First-principles data

Task: estimate the PBEsol result for Ca$_{2}$Cu$_{3}$Ga in Cm, monoclinic.
Answer: density of states within about 0.2 eV of the Fermi level 0.558 states/eV per atom, shear modulus (Hill average) 24.45 GPa, Young's modulus (Hill average) 65.15 GPa, Drude plasma energy (mean over directions) 3.934 eV, resistivity times mean free path, ρλ (mean over directions) 14.59 10⁻¹⁶ Ω m² and Poisson's ratio (Hill average) 0.333

Task: estimate the MS1 result for YAuInGa$_{4}$ in P4/mmm, tetragonal.
Answer: density of states within about 0.2 eV of the Fermi level 0.401 states/eV per atom

Q: What does AM05 give for NaRbKAs in F$\bar{4}$3m, cubic?
A: The density of states within about 0.2 eV of the Fermi level is 1.070 states/eV per atom, the mean Fermi velocity is 0.780 10⁵ m/s, the elastic constant C11 is 11.92 GPa, the elastic constant C12 is 15.00 GPa and the elastic constant C44 is 4.34 GPa.

Q: What does r²SCAN give for MgTi$_{4}$SnC$_{2}$ in P$\bar{6}$m2, hexagonal?
A: The density of states within about 0.2 eV of the Fermi level is 0.427 states/eV per atom.

Q: What does HSE06 give for ScMn$_{2}$Si$_{2}$ in I4/mmm, tetragonal?
A: The density of states within about 0.2 eV of the Fermi level is 0.242 states/eV per atom, the spin polarisation near the Fermi level is -23.73 % and the largest spin moment on one atom is 3.996 μB.

Q: What does optB88-vdW give for SrCu$_{4}$P$_{2}$ in R$\bar{3}$m, rhombohedral (constrained to the BaCu$_{4}$P$_{2}$ lattice)?
A: The density of states within about 0.2 eV of the Fermi level is 0.219 states/eV per atom.

Q: What does r²SCAN give for TiTe$_{2}$ in P6$_{3}$mc, hexagonal (ε$_{biax}$ = +3% in the (0001) plane)?
A: The density of states within about 0.2 eV of the Fermi level is 0.460 states/eV per atom.

Task: estimate the PBEsol result for NbRu$_{5}$Si$_{4}$ in P4/mmm, tetragonal.
Answer: density of states within about 0.2 eV of the Fermi level 0.389 states/eV per atom